DFT results

r2SCAN+rVV10 gives Ba/W co-doped tetragonal HfO$_2$ (P42/nmc) with 6.25% Ba and 6.25% W on the cation sites (zero stress, one Hf$_{28}$Ba$_2$W$_2$O$_{64}$ special quasirandom structure (SQS)) (remark: not checked against measurements; the tetragonal cell is distorted, and is tetragonal only on average) a B$_{VRH}$ of 202 GPa and an isotropic aggregate shear modulus, (G$_V$ + G$_R$)/2 of 59 GPa.
DFT-LDA gives polar orthorhombic (Pca21) ZrO2 with Al on 12.5% of the cation sites and compensating vacancies on 3.12% of the O sites, with the dopants filling adjacent cation planes in turn, normal to the polar phase's c axis (stress-free, Zr28Al4O62 cell) (remark: not checked against measurements; uncertain, as one strain is very soft) a B$_{VRH}$ of 202 GPa and an isotropic aggregate shear modulus, (G$_V$ + G$_R$)/2 of 79 GPa.